DFT results

| Compound | Case | Functional | Remark | Result |
|---|---|---|---|---|
| underdense amorphous InGaZnO4 of density 5.53 g/cm³ | Zn atom (neighbours O at 1.86, 1.90, 2.17 and 2.21 Å; nearest metal Zn at 2.75 Å; 2.64 Å from the defect) at an O vacancy holding one H (charge 0; as H on metal; the missing O was bonded to 1 In, 2 Ga and 1 Zn; nearest metals Ga at 1.8 Å, In at 2.5 Å, Ga at 2.6 Å, Zn at 2.6 Å and Zn at 3.3 Å) | HSE06 on r²SCAN geometries | a learned potential made the glass; it may ionize in a larger cell; this form is never the stable one in HSE06 | site-projected s spin magnetisation (PAW sphere) 0.004 electrons; p spin population ρp inside the atom's PAW sphere 0.017 electrons; atomic d spin population ρd within the PAW radius 0.026 electrons |
| Sb_6 on α-cristobalite SiO2(101) with 4.9 F/nm² | lowest heaped or upright form | r²SCAN+rVV10 | - | shortest intracluster Sb–Sb distance 2.85 angstrom; minimum distance to surface F atoms 3.38 angstrom; total Bader charge of the cluster 0.09 e; net Hirshfeld spin moment of the cluster 0.0 μB; cluster/support interaction energy with the isolated cluster kept at its adsorbed geometry (positive for attraction) 0.55 eV |